Simulation summary

A neutral vacant rhodium site (VRh) (site 3 of 3) in Ca2Rh4Sn3Sb (P-4m2) (30-atom cell) was studied in DFT (PBEsol), where its electronic density of states near the Fermi level (within about 0.4 eV) equals 0.509 states/eV per atom.

Within r²SCAN+SOC, Bi substituting for Ge in Y4SiGeS2 (I-4m2) (1 in 4) is found to have an electronic density of states near the Fermi level (within about 0.4 eV) of 0.159 states/eV per atom.

ZrNb5Mo10 (I41/amd) (far pair) was studied in MS0, where its electronic density of states near the Fermi level (within about 0.4 eV) equals 0.628 states/eV per atom.

Within rVV10, YTa7Se4 (Imm2) (far pair) is found to have an electronic density of states near the Fermi level (within about 0.4 eV) of 0.522 states/eV per atom and a binding energy Eb of the defect pair (negative for attraction) of -2.651 eV.

A neutral helium interstitial (He(i)) in WPt6Zn (P4/mmm) (32-atom cell) was studied in hybrid DFT (HSE06), where its electronic density of states near the Fermi level (within about 0.4 eV) equals 0.352 states/eV per atom.

A neutral vacant zinc site (VZn) (next to 12 Zn) in AgZn4 (I4/mmm) (25-atom cell) was studied in r²SCAN+D3(BJ)-ATM, where its electronic density of states near the Fermi level (within about 0.4 eV) equals 0.252 states/eV per atom.

Within SOGGA11, a neutral gold-on-silver antisite (AuAg) in Au5Ag4Zn4 (P-1) (26-atom cell) (remark: doubtful) is found to have an electronic density of states near the Fermi level (within about 0.4 eV) of 0.307 states/eV per atom.

In3Te4 (C2/m) was studied in optB88-vdW, where its electronic density of states near the Fermi level (within about 0.4 eV) equals 0.231 states/eV per atom.

Silver at the iridium position (AgIr) in Ca3Ir4Si4 (I-42m) (1 in 12) was studied in TM, where its electronic density of states near the Fermi level (within about 0.4 eV) equals 0.329 states/eV per atom.

Within BEEF-vdW, V2MoAl (Ama2) is found to have an electronic density of states near the Fermi level (within about 0.4 eV) of 1.196 states/eV per atom.

Within hybrid DFT (HSE06), a neutral vacant antimony site (VSb) in Au4InBiSb2 (I4/mmm) (32-atom cell) is found to have an electronic density of states near the Fermi level (within about 0.4 eV) of 0.399 states/eV per atom.

Within DFT (r2SCAN), a neutral P vacancy (9-fold site) in MnPdP (P31m) (27-atom cell) is found to have an electronic density of states near the Fermi level (within about 0.4 eV) of 0.513 states/eV per atom, a spin polarisation in the vicinity of the Fermi level of -9.87 %, a net spin magnetic moment per cell of 28.92 μ_B and a highest spin moment of any atom of 3.377 μ_B.